Calculated properties

crystal & case & theory & remark & result \\
\hline
interstitial B at the coincidence interface of Pnma NiSi(010) with two sheets of graphene & one solute atom per 1.13 nm², matched at 4:21 surface cells, rotated by 12.6°, graphene strained by 2.4% and 1% & RPBE+D4 & not checked against measurements; an idealized interface, with no sites tried inside the graphene & lowest segregation energy relative to an interstitial site in bulk NiSi (negative = favored) -1.71 eV \\
(101) twin boundary in MnP-type NiSi with interstitial N & most stable interstitial site that displaces no host atom, one solute atom per 1.01 nm² & r²SCAN & not checked against measurements & energy of the segregated solute minus that of the solute at an interstitial site in bulk NiSi -1.10 eV \\